Simulation summary

Q: What does r2SCAN+rVV10 give for NEt3 adsorbed on Si(100)-(2×1), with one OH and one H on each dimer, and every OH on the same side of the row (coverage 0.85 per nm², intact)?
A: The surface deformation energy is 0.32 eV, the deformation energy of the adsorbate is 0.04 eV, the interaction energy (E_int) of the distorted fragments, adsorbate and surface is -1.24 eV and the adsorption energy contribution from nonlocal vdW correlation is -0.35 eV.

Task: estimate the r2SCAN+rVV10 result for adsorbed CH4 on fluorinated monoclinic-phase HfO2(001) with a bridging F density of 7.6 nm⁻² (coverage 0.95 per nm², intact) (remark: one of several forms of this termination; the surface is metastable, as it has a lower form).
Answer: surface deformation energy 0.04 eV, deformation energy of the adsorbate 0.02 eV, interaction energy (E_int) of the distorted fragments, adsorbate and surface -0.35 eV, adsorption energy contribution from nonlocal vdW correlation -0.15 eV, ΔZPE_ads 0.05 eV and maximum adsorbate vibrational wavenumber (harmonic approximation) 3178 cm-1

Task: estimate the r2SCAN+rVV10 result for NO on TiN(111) terminated by a complete O layer in the following N positions, with H on one third of the O (coverage 1.08 per nm², intact) (remark: an idealized termination; a bond of the surface opens).
Answer: surface deformation energy 3.72 eV, deformation energy of the adsorbate 2.12 eV, interaction energy (E_int) of the distorted fragments, adsorbate and surface -7.99 eV, adsorption energy contribution from nonlocal vdW correlation -0.02 eV, ΔZPE_ads 0.05 eV and maximum adsorbate vibrational wavenumber (harmonic approximation) 963 cm-1

Q: What does r2SCAN+rVV10 give for pyridine adsorbed on amorphous SiO2 with 4.1 OH per nm² (coverage 0.69 per nm², intact) (remark: one small patch, and a learned potential made the glass; the surface is metastable, as it has a lower form)?
A: The surface deformation energy is 0.26 eV, the deformation energy of the adsorbate is 0.01 eV, the interaction energy (E_int) of the distorted fragments, adsorbate and surface is -1.44 eV and the adsorption energy contribution from nonlocal vdW correlation is -0.33 eV.

Q: What does r2SCAN+rVV10 give for SO2Cl2 adsorbed on hydroxylated α-Al2O3(0001), with 15.3 bridging OH per nm² (coverage 0.73 per nm², intact)?
A: The surface deformation energy is 0.02 eV, the deformation energy of the adsorbate is 0.01 eV, the interaction energy (E_int) of the distorted fragments, adsorbate and surface is -0.53 eV, the adsorption energy contribution from nonlocal vdW correlation is -0.27 eV, the ΔZPE_ads is 0.02 eV and the maximum adsorbate vibrational wavenumber (harmonic approximation) is 1426 cm-1.

Q: What does r2SCAN+rVV10 give for SiH2I2 adsorbed on a freestanding graphene sheet (coverage 0.77 per nm², intact)?
A: The surface deformation energy is 0.00 eV, the deformation energy of the adsorbate is 0.00 eV, the interaction energy (E_int) of the distorted fragments, adsorbate and surface is -0.41 eV, the adsorption energy contribution from nonlocal vdW correlation is -0.28 eV, the ΔZPE_ads is 0.01 eV and the maximum adsorbate vibrational wavenumber (harmonic approximation) is 2262 cm-1.

Task: estimate the r2SCAN+rVV10 result for octafluorocyclobutane adsorbed on bare θ-TaN(0001), ending in Ta (coverage 1.12 per nm², intact) (remark: the surface is metastable, as it has a lower form; at best metastable, as a reacted form is lower in r2SCAN+rVV10).
Answer: surface deformation energy 0.00 eV, deformation energy of the adsorbate 0.01 eV, interaction energy (E_int) of the distorted fragments, adsorbate and surface -0.38 eV and adsorption energy contribution from nonlocal vdW correlation -0.32 eV

Q: What does r2SCAN+rVV10 give for thiophene adsorbed on β-Si3N4(0001) with 6.0 NH2 and 6.0 NH per nm² (coverage 0.67 per nm², intact)?
A: The surface deformation energy is 0.02 eV, the deformation energy of the adsorbate is 0.00 eV, the interaction energy (E_int) of the distorted fragments, adsorbate and surface is -0.43 eV and the adsorption energy contribution from nonlocal vdW correlation is -0.25 eV.

Task: estimate the r2SCAN+rVV10 result for SiHMe3 adsorbed on Ru(0001), with a quarter layer of O in hcp hollows (2×2) (coverage 0.99 per nm², intact) (remark: at best metastable, as a reacted form is lower in r2SCAN+rVV10).
Answer: surface deformation energy 0.02 eV, deformation energy of the adsorbate 0.10 eV, interaction energy (E_int) of the distorted fragments, adsorbate and surface -1.49 eV and adsorption energy contribution from nonlocal vdW correlation -0.48 eV

Task: estimate the r2SCAN+rVV10 result for H2S on clean Si0.5Ge0.5(100), p(2×2) reconstruction with asymmetric (buckled) dimers (coverage 0.82 per nm², intact) (remark: one random arrangement of the alloy; at best metastable, as a reacted form is lower in r2SCAN+rVV10).
Answer: surface deformation energy 0.19 eV, deformation energy of the adsorbate 0.03 eV, interaction energy (E_int) of the distorted fragments, adsorbate and surface -1.21 eV, adsorption energy contribution from nonlocal vdW correlation -0.15 eV, ΔZPE_ads 0.07 eV and maximum adsorbate vibrational wavenumber (harmonic approximation) 2504 cm-1

Task: estimate the r2SCAN+rVV10 result for TiCl4 adsorbed on hydroxylated wurtzite ZnO(0001), with 5.6 bridging OH per nm² (coverage 0.92 per nm², intact) (remark: the slab has an unscreened polarization field; a bond of the surface opens).
Answer: surface deformation energy 3.65 eV, deformation energy of the adsorbate 2.70 eV, interaction energy (E_int) of the distorted fragments, adsorbate and surface -10.13 eV, adsorption energy contribution from nonlocal vdW correlation -0.50 eV, ΔZPE_ads 0.03 eV and maximum adsorbate vibrational wavenumber (harmonic approximation) 910 cm-1

Task: estimate the r2SCAN+rVV10 result for RuCp2 adsorbed on GaN(0001), with NH2 on three in four of the top Ga atoms and NH3 on the rest (coverage 0.95 per nm², intact) (remark: the slab has an unscreened polarization field).
Answer: surface deformation energy 0.01 eV, deformation energy of the adsorbate 0.00 eV, interaction energy (E_int) of the distorted fragments, adsorbate and surface -0.54 eV and adsorption energy contribution from nonlocal vdW correlation -0.38 eV